Computed values

r2SCAN, against HSE06's band edges run on Y3ScO6 (Ia-3), interstitial hydrogen (H_{i}) finished: formation energy of interstitial H⁺ at the valence-band top, from H2 gas = -2.02 eV
r2SCAN, against HSE06's band edges run on Sr3LaAlNb4SiO14 (P21), interstitial hydrogen (H_{i}) finished: formation energy of interstitial H⁺ at the valence-band top, from H2 gas = 1.54 eV